We ran WC on scandium dodecaboride (Fm3̄m, #225) (at 6 GPa) and found that its DOS within ~0.4 eV of E_F is 0.078 states/eV per atom.
When Mo2Ta2S3Te5 (P3m1) is calculated with rVV10, the DOS within ~0.4 eV of E_F is 0.482 states/eV per atom, the spin polarization near the Fermi level is -2.43 % and the largest single-site spin moment (m_max) is 0.203 μ_B.
We ran DFT-r2SCAN on MnSr₃N₃ (P6₃/m, #176) (spins alternating (0001) planes) and found that its DOS within ~0.4 eV of E_F is 0.419 states/eV per atom, its largest single-site spin moment (m_max) is 1.403 μ_B and its total energy relative to the ferromagnetically initialized calculation is -0.76 meV per Mn atom.
We ran r²SCAN+rVV10 on GaZnCr₄ (P4/nmm, #129) (remark: not the ground state; doubtful: the cells may be in different spin or electronic states, so their differences needn't come from the stated change) and found that its DOS within ~0.4 eV of E_F is 0.440 states/eV per atom.
When In₂Ni₅ (Cccm, #66) (-1.5% biaxial strain in the (001) plane) is calculated with DFT-r2SCAN, the DOS within ~0.4 eV of E_F is 0.894 states/eV per atom, the strain energy per atom is 4.625 meV atom⁻¹ and the mean in-plane normal stress in the tension-positive convention is -3.890 GPa.
When Ta₆O (C2/m, #12) is calculated with HISS, the DOS within ~0.4 eV of E_F is 0.362 states/eV per atom.
When Gd2CuPtAl8Ge4 (C2/m) is calculated with HSEsol, the DOS within ~0.4 eV of E_F is 0.160 states/eV per atom, the spin polarization near the Fermi level is 10.56 % and the largest single-site spin moment (m_max) is 7.113 μ_B.
When Si₉C₇ (P3m1, #156) (at 8 GPa) is calculated with DFT (LDA), the DOS within ~0.4 eV of E_F is 0.176 states/eV per atom.
We ran DFT-r2SCAN on Nb₂TaSi₆ (C222, #21) and found that its DOS within ~0.4 eV of E_F is 0.295 states/eV per atom.
When Fe₃Ir₄Co (I4/mmm, #139) is calculated with v2-sregTM (remark: doubtful), the DOS within ~0.4 eV of E_F is 1.099 states/eV per atom, the spin polarization near the Fermi level is 4.17 % and the largest single-site spin moment (m_max) is 2.392 μ_B.
We ran DFT-PBEsol on Al₂TaTi₃N₂ (P3̄m1, #164) (P-3m1 order with 17% unlike pairs) and found that its DOS within ~0.4 eV of E_F is 0.419 states/eV per atom and its relative energy E_rel (reference: P3m1 ordering) is 0.055 meV atom⁻¹.
We ran DFT-HSE06 on W₄HfSi₃C₈ (P3m1, #156) and found that its DOS within ~0.4 eV of E_F is 0.305 states/eV per atom.
When Fe₁₃Ge₃ (Pm3̄m, #221) (+1.5% biaxial strain in the (001) plane) is calculated with DFT-PBEsol, the DOS within ~0.4 eV of E_F is 0.961 states/eV per atom, the spin polarization near the Fermi level is -5.36 %, the largest single-site spin moment (m_max) is 2.491 μ_B, the strain energy per atom is 2.544 meV atom⁻¹ and the mean in-plane normal stress in the tension-positive convention is 2.431 GPa.
When Pb₅In₇ (Pmm2, #25) (+2.25% biaxial strain in the (001) plane) is calculated with WC, the DOS within ~0.4 eV of E_F is 0.492 states/eV per atom.
When FeLuNO (P4/mmm, #123) (spins up-up-down-down) is calculated with DFT (LDA), the DOS within ~0.4 eV of E_F is 0.620 states/eV per atom, the largest single-site spin moment (m_max) is 3.245 μ_B and the relative energy ΔE (FM start = 0) is -31.11 meV per Fe atom.
When RuTi₁₅ (Pm3̄m, #221) is calculated with DFT-PBEsol, the DOS within ~0.4 eV of E_F is 1.766 states/eV per atom.
We ran DFT-PBEsol on Pd₁₅Nb₂HfSi₃ (Cmmm, #65) (-0.8% uniaxial strain along [010]) and found that its DOS within ~0.4 eV of E_F is 0.611 states/eV per atom, its strain energy per atom is 0.708 meV atom⁻¹ and its tension-positive uniaxial stress is -1.865 GPa.
We ran DFT-r2SCAN on In₃FeMn₂ (P4/mmm, #123) and found that its DOS within ~0.4 eV of E_F is 0.491 states/eV per atom, its spin polarization near the Fermi level is -19.15 % and its largest single-site spin moment (m_max) is 3.408 μ_B.
When Zr2TiV6Mn3 (Immm) (-0.5% uniaxial strain along [001]) is calculated with DFT-HSE06, the DOS within ~0.4 eV of E_F is 0.658 states/eV per atom, the strain energy per atom is 0.320 meV atom⁻¹ and the tension-positive uniaxial stress is -1.457 GPa.
We ran DFT-r2SCAN on Au₂Ag₄Pd₃Mn₂ (C2/m, #12) (spins alternating (001) planes) and found that its DOS within ~0.4 eV of E_F is 0.351 states/eV per atom, its largest single-site spin moment (m_max) is 4.394 μ_B and its total energy relative to the ferromagnetically initialized calculation is 16.19 meV per Mn atom.
We ran DFT-HSE06 on AlRu₄Nb₂Ti (R3m, #160) (R3m order with 25% unlike pairs) and found that its DOS within ~0.4 eV of E_F is 0.366 states/eV per atom.
When Co₅FePt₆ (Immm, #71) is calculated with DFT-PBEsol, the DOS within ~0.4 eV of E_F is 1.494 states/eV per atom, the spin polarization near the Fermi level is -56.19 % and the largest single-site spin moment (m_max) is 2.998 μ_B.
We ran DFT-PBEsol on Pt₂Si₃ (P4̄c2, #116) and found that its DOS within ~0.4 eV of E_F is 0.387 states/eV per atom.
We ran r²SCAN+rVV10 on AlTi₃Mn₂S₈ (R3̄m, #166) and found that its DOS within ~0.4 eV of E_F is 0.422 states/eV per atom, its spin polarization near the Fermi level is -87.75 % and its largest single-site spin moment (m_max) is 4.189 μ_B.
When VZr₃Sb₂As₂ (P6̄m2, #187) is calculated with rMS-RPBEl, the DOS within ~0.4 eV of E_F is 0.514 states/eV per atom, the spin polarization near the Fermi level is 18.46 % and the largest single-site spin moment (m_max) is 1.845 μ_B.
We ran MS-PBEl on Cr₂La₃N₆ (I4/mmm, #139) (spins ferromagnetic) and found that its DOS within ~0.4 eV of E_F is 0.460 states/eV per atom, its spin polarization near the Fermi level is 82.57 % and its largest single-site spin moment (m_max) is 1.495 μ_B.
When CuNiAl12 (R-3) is calculated with DFT-r2SCAN, the DOS within ~0.4 eV of E_F is 0.377 states/eV per atom.
We ran DFT (LDA) on MgAg2TeSe4 (Imma) and found that its DOS within ~0.4 eV of E_F is 0.347 states/eV per atom.
When CoFeBi2O8 (Cmmm) is calculated with DFT-r2SCAN (remark: doubtful: the run may have ended in a false, metastable or unconverged electronic or spin state), the DOS within ~0.4 eV of E_F is 0.210 states/eV per atom, the spin polarization near the Fermi level is -12.63 % and the largest single-site spin moment (m_max) is 2.212 μ_B.
We ran DFT-PBEsol on NiCo₅Te₈ (F4̄3m, #216) and found that its DOS within ~0.4 eV of E_F is 0.605 states/eV per atom.
We ran WC on SnGa₅Fe₁₀ (Immm, #71) and found that its DOS within ~0.4 eV of E_F is 0.902 states/eV per atom, its spin polarization near the Fermi level is -52.05 % and its largest single-site spin moment (m_max) is 2.147 μ_B.
We ran vdW-DF2 on Sn₂AuNi₃ (P6₃/mmc, #194) (+1.5% biaxial strain in the (0001) plane) and found that its DOS within ~0.4 eV of E_F is 0.559 states/eV per atom.